* Na₂Au₈InAl₇ [P1, no. 1]: r²SCAN magnetic moment per atom 0.00 μB/atom
* SrGeP₂Se₆ [P2₁, no. 4]: r²SCAN+rVV10 magnetic moment per atom 0.00 μB/atom
* Ba₉NiCu₂Si₁₅ [P-62m, no. 189]: r²SCAN magnetic moment per atom 0.00 μB/atom
* ZrRuRhCu [F-43m, no. 216]: DFT-LDA magnetic moment per atom 0.00 μB/atom
* LaY₃I₂O₁₂Cl₂ [P2₁2₁2, no. 18]: r²SCAN magnetic moment per atom 0.00 μB/atom
* verneite (Na₂Ca₃Al₂F₁₄): r²SCAN magnetic moment per atom 0.00 μB/atom
* CdSb₂Br₂ [P-3m1, no. 164]: rev-vdW-DF2 magnetic moment per atom 0.00 μB/atom
* CoSn₂ (cobalt distannide) [I4/mcm, no. 140]: r²SCAN magnetic moment per atom 0.00 μB/atom
* K₃TlCl₄ [Pm-3m, no. 221]: optB86b-vdW magnetic moment per atom 0.00 μB/atom
* KBa₄BiP₂ [I4/mcm, no. 140]: r²SCAN+rVV10 magnetic moment per atom 0.00 μB/atom
* CuNi₂O₄ [P2/m, no. 10]: r²SCAN magnetic moment per atom 0.00 μB/atom
* KCrSe3 [Cmcm]: r²SCAN+rVV10 magnetic moment per atom 0.00 μB/atom